Computed values

alpha-quartz SiO2, C interstitial defect (C_i), charge -1, spin 1/2, about C1 symmetry, nucleus: O with 2 Si at 1.61 to 1.63 Å, 2.87 Å from the atom with the most spin, the lower in isotropic coupling's size of 2 such | DD-PBE0 on HSE06 geometries | a_iso(¹⁷O): -3.54 MHz | anisotropic ¹⁷O hyperfine coupling constant b (A∥ = a + 2b): -1.47 MHz | ¹⁷O quadrupole coupling constant: -5.34 MHz | atomic spin population (Voronoi partitioning): 0.011 electrons
α-Al2O3, vacancy–Ge complex (V_O–Ge_Al), charge 0, spin 1/2, about C1 symmetry, nucleus: O with 3 Al at 1.81 to 1.92 Å, 2.31 Å from the atom with the most spin | DD-PBE0 on HSE06 geometries | a_iso(¹⁷O): -34.9 MHz | anisotropic ¹⁷O hyperfine coupling constant b (A∥ = a + 2b): -6.54 MHz | ¹⁷O quadrupole coupling constant: 2.74 MHz | atomic spin population (Voronoi partitioning): 0.041 electrons
monoclinic HfO2, interstitial Hf (Hf_i), charge +1, spin 1/2, about C1 symmetry, nucleus: O with 4 Hf at 2.11 to 2.25 Å, 2.24 Å from the atom with the most spin | r²SCAN on HSE06 geometries (remark: in a test radical the isotropic part was over 25% off the all-electron value) | a_iso(¹⁷O): -6.80 MHz | anisotropic ¹⁷O hyperfine coupling constant b (A∥ = a + 2b): -2.32 MHz
β-Ga2O3, N-for-O substitution (N_O), charge 0, spin 1/2, on the O site with 3 Ga at a mean 1.87 Å, about Cs symmetry, nucleus: O with 3 Ga at 1.84 to 1.95 Å, 2.95 Å from the atom with the most spin | HSE06 | a_iso(¹⁷O): -4.57 MHz | anisotropic ¹⁷O hyperfine coupling constant b (A∥ = a + 2b): -4.26 MHz | ¹⁷O quadrupole coupling constant: 6.27 MHz | quadrupole asymmetry parameter: 0.05 | atomic spin population (Voronoi partitioning): 0.023 electrons | PAW-sphere s spin population of the atom: 0.001 electrons